Within HSE06, substitutional Zr on the vanadium site (Zr_V) in V3Ni (Pm-3n, cubic) (1/24 substitution) is found to have a substitution energy of 0.8 eV. A neutral Hf monovacancy (VHf) in HfTaS2Te2 (P3m1, trigonal) (vs. pure elements, 24 atoms/cell) was studied in rVV10, where its formation energy equals 3.6 eV. Within PBEsol, Cs4Pb3GeSb4 (Cm) (remark: doubtful: the gap is so narrow that the bands may be inverted) is found to have a hole mass (harmonic mean over directions) of 0.259 m_e. The (1 0 0) face of MnAu6Ag2 (C2/m, monoclinic) (8.6 Å thick layer) was studied in PBEsol, where its density of states within about 0.2 eV of the Fermi level equals 0.350 states/eV per atom and its largest spin moment on one atom equals 4.136 μB. The (11-20) face of LiYbPb (P-6m2, hexagonal) (7.3 Å thick layer) was studied in SOGGA, where its density of states within about 0.2 eV of the Fermi level equals 0.493 states/eV per atom. Within HSEsol+SOC, ScBi3S6 (P2_1/m, monoclinic) is found to have an electron effective mass of 0.53 m_e. Within HSE06, the (1 0 0) face of MnAu2Ag (I-4m2, tetragonal) (6.0 Å thick layer) (remark: doubtful) is found to have a spin polarisation near the Fermi level of -13.16 %. Within r²SCAN+D3(BJ)-ATM, Au2In (I4/mcm) is found to have a density of states within about 0.2 eV of the Fermi level of 0.263 states/eV per atom. Substitutional P on the O site (PO) (site 4 of 6) in In2CrMnO6 (P1, triclinic) (1/18 substitution) was studied in r²SCAN+rVV10, where its calculated widest gap near the Fermi level equals 0.599 eV and its calculated gap between filled and empty levels equals 0.599 eV. Within PET-OMat-S (machine-learned potential), neutral interstitial Rh (Rh_i) in HgRhF6 (R-3, rhombohedral) (vs. pure elements, 32 atoms/cell) is found to have a formation energy of -0.3 eV. Within PBEsol, MnPd8 (I4/mmm) is found to have a density of states within about 0.4 eV of the Fermi level of 1.272 states/eV per atom, a spin polarisation near the Fermi level of 13.97 % and a largest spin moment on one atom of 3.879 μB. Within r2SCAN, ZnCdAs4 (F222) is found to have a volume of 23 Å³/atom. Within r2SCAN, substitutional Al on the As site (AlAs) in Sc4AsTe3 (Cmmm, orthorhombic) (1/4 substitution) is found to have a lattice constant a of 8.274 Å, a lattice constant b of 11.63 Å, a lattice constant c of 4.072 Å, a mean distance from the doped site to its 6 nearest neighbours of 2.763 Å and a change in volume per atom of 0.695 %. Ca5Ag4Zn (P4/mmm, tetragonal) was studied in r²SCAN+rVV10, where its density of states within about 0.2 eV of the Fermi level equals 0.696 states/eV per atom. Substitutional Ge on the Ga site (GeGa) in AuGa2Se4 (P-42m, tetragonal) (1/8 substitution) was studied in PET-OMat-S (machine-learned potential), where its substitution energy equals 0.5 eV. Within r2SCAN, the (100) surface of PdGa3 (Cmcm) (8.5 Å film) is found to have a density of states within about 0.2 eV of the Fermi level of 0.260 states/eV per atom. A neutral Al-on-Au antisite (5-fold site) in SrAu2Al2 (P4/nmm) (40-atom cell, from the pure elements) was studied in PBEsol (remark: doubtful), where its formation energy equals 1.2 eV. The (0 0 1) face of MnCoPt2Ni2 (P2/m, monoclinic) (12.7 Å thick layer) was studied in LDA, where its density of states within about 0.2 eV of the Fermi level equals 1.212 states/eV per atom, its spin polarisation near the Fermi level equals -11.27 % and its largest spin moment on one atom equals 3.408 μB. A neutral C interstitial defect (C_i) in ScNi6P4 (P-6m2, hexagonal) (vs. pure elements, 33 atoms/cell) was studied in HSE06 (remark: doubtful: it includes the strain energy of another functional's geometry), where its formation energy equals 2.3 eV. Within r²SCAN+SOC, the (11-20) surface of TlGeSbBr6 (P312) (14.3 Å film) (remark: doubtful: it includes the strain energy of another functional's geometry) is found to have a surface energy of 0.1 J/m2. β-Y2Si2O7 (C2/m, monoclinic) was studied in DD-RSH-CAM, where its calculated widest gap near the Fermi level equals 8.759 eV and its calculated gap between filled and empty levels equals 8.759 eV. Within TM, a neutral C interstitial defect (C_i) in Mg2YSnN (P4/mmm, tetragonal) (vs. pure elements, 30 atoms/cell) (remark: doubtful: it includes the strain energy of another functional's geometry) is found to have a formation energy of 2.3 eV. Mn3Co7 (P4/mmm, tetragonal) was studied in MEAM (force field) (remark: not the ground state), where its volume equals 11 Å³/atom. Within PET-MAD-S 1.6 (machine-learned potential), substitutional B on the N site (BN) (site 2 of 2) in Ta5CN4 (P-6m2, hexagonal) (1/16 substitution) is found to have a substitution energy of 2.2 eV. Within HSE06, Cu4ScInAl2S4Se4 (C2, monoclinic) is found to have a volume of 22 Å³/atom. Substitutional Mo on the Zr site (MoZr) in Hf3Zr3IrSb2 (P31m, trigonal) (1/9 substitution) was studied in r2SCAN, where its density of states within about 0.4 eV of the Fermi level equals 0.635 states/eV per atom. Sc4Pt2AgZn (R-3m, rhombohedral) was studied in HSE06, where its density of states within about 0.4 eV of the Fermi level equals 0.469 states/eV per atom. Within r2SCAN, In4B4P2Sb3As3 (Fmm2, orthorhombic) is found to have a density of 5.505 g/cm³, a mean distance to the nearest neighbour of 2.340 Å, a lattice constant a of 7.748 Å, a lattice constant b of 7.782 Å, a lattice constant c of 23.11 Å and a mean distance from Sb to its 2 nearest neighbours of 2.339 Å. Within vdW-DF2, the (1 0 0) face of MnCu4S5 (I-4, tetragonal) (16.2 Å thick layer) is found to have a density of states within about 0.2 eV of the Fermi level of 0.429 states/eV per atom, a spin polarisation near the Fermi level of 40.53 % and a largest spin moment on one atom of 1.905 μB. Within MGGAC, a neutral Pd monovacancy (VPd) (next to 4 In and 8 Pd) in Pd5AuIn2 (I4/mmm, tetragonal) (32-atom supercell) (remark: doubtful) is found to have a density of states within about 0.4 eV of the Fermi level of 0.381 states/eV per atom. A neutral Sb-on-Mg antisite defect (SbMg) in KMg4Sb3 (P4/mmm, tetragonal) (vs. pure elements, 32 atoms/cell) was studied in r²SCAN+D3(BJ) (remark: doubtful), where its formation energy equals 2.2 eV. Within HSE03, a two-dimensional crystal of ZrGeSSe3 (Cmc2_1, orthorhombic) (2L) is found to have an electron affinity of 4.0 eV.